Calculated properties

With PET-OMat-S (machine-learned potential), we obtain for MoRu2IrO8 (Cmm2) a lowest zone-center optical phonon frequency (negative if imaginary) of 173.2 cm⁻¹.

Calculations on CrB-type calcium monosilicide (Cmcm) (external pressure of 8 GPa) with PBE yield a lowest zone-center optical phonon frequency (negative if imaginary) of 167.6 cm⁻¹.

Calculations on InGaSb2 (P3m1) with PBE yield a lowest zone-center optical phonon frequency (negative if imaginary) of 58.77 cm⁻¹.

Calculations on BaAlGaO3Cl2 (P-62c) with SevenNet-0 (machine-learned potential) yield a lowest zone-center optical phonon frequency (negative if imaginary) of -146.6 cm⁻¹.

Calculations on K5AgS3 (P-62m) with PBEsol yield a lowest zone-center optical phonon frequency (negative if imaginary) of 30.80 cm⁻¹.

With PET-OMAD-S (machine-learned potential), we obtain for SnSi3C2Ge2 (Cmm2) a lowest zone-center optical phonon frequency (negative if imaginary) of 63.79 cm⁻¹.

With PBEsol, we obtain for Na2CoGaO4 (C2/m) (+0.8% strain applied along the [010] axis) a lowest zone-center optical phonon frequency (negative if imaginary) of 177.6 cm⁻¹.

Calculations on Hf2N2S (P6_3/mmc) with revPBE yield a lowest zone-center optical phonon frequency (negative if imaginary) of 44.86 cm⁻¹.

With SevenNet-l3i5 (machine-learned potential), we obtain for ZrIr3B2 (P6/mmm) a lowest zone-center optical phonon frequency (negative if imaginary) of -26.73 cm⁻¹.

Calculations on GaP (R-3m) with PBEsol yield a lowest zone-center optical phonon frequency (negative if imaginary) of 70.33 cm⁻¹.

Calculations on gray selenium with TPSS yield a lowest zone-center optical phonon frequency (negative if imaginary) of 100.2 cm⁻¹.

With PBEsol, we obtain for TlAlPAs (P3m1) a lowest zone-center optical phonon frequency (negative if imaginary) of 47.98 cm⁻¹.

Calculations on Ba2InAsO6 (P4/mmm) with PET-OMat-S (machine-learned potential) yield a lowest zone-center optical phonon frequency (negative if imaginary) of -354.5 cm⁻¹.

With SevenNet-0 (machine-learned potential), we obtain for BaPbSn2O6 (Pmm2) a lowest zone-center optical phonon frequency (negative if imaginary) of 39.61 cm⁻¹.

Calculations on HfMoN2 (P-6m2) with PET-MAD-S 1.6 (machine-learned potential) yield a lowest zone-center optical phonon frequency (negative if imaginary) of 131.0 cm⁻¹.

Calculations on TaNbP2 (Imm2) with LDA yield a lowest zone-center optical phonon frequency (negative if imaginary) of 162.4 cm⁻¹.

With PET-OMat-S (machine-learned potential), we obtain for PdPtNi6 (P4/mmm) a lowest zone-center optical phonon frequency (negative if imaginary) of 107.2 cm⁻¹.

Calculations on CuPt-ordered In2PAs with PBE yield a lowest zone-center optical phonon frequency (negative if imaginary) of 47.44 cm⁻¹.

With PET-OMat-S (machine-learned potential), we obtain for ZrV3N4 (Cmmm) (remark: not the ground state) a lowest zone-center optical phonon frequency (negative if imaginary) of -172.4 cm⁻¹.

With PET-OMat-S+D3(BJ) (machine-learned potential), we obtain for Cd4Se3Te (P3m1) (+3% uniaxial strain along [0001]) a lowest zone-center optical phonon frequency (negative if imaginary) of 24.95 cm⁻¹.

Calculations on CoSe (P63/mmc) with LDA yield a lowest zone-center optical phonon frequency (negative if imaginary) of 108.8 cm⁻¹.

Calculations on half-Heusler HfNiSi (+0.75% strain applied along the [001] axis) with optB86b-vdW yield a lowest zone-center optical phonon frequency (negative if imaginary) of 238.4 cm⁻¹.

Calculations on Ti4ZnSnC2 (P-6m2) with PET-OMat-S (machine-learned potential) yield a lowest zone-center optical phonon frequency (negative if imaginary) of 78.46 cm⁻¹.

Calculations on niobium phosphide (NbP) (I4_1md) with PBE yield a lowest zone-center optical phonon frequency (negative if imaginary) of 179.3 cm⁻¹.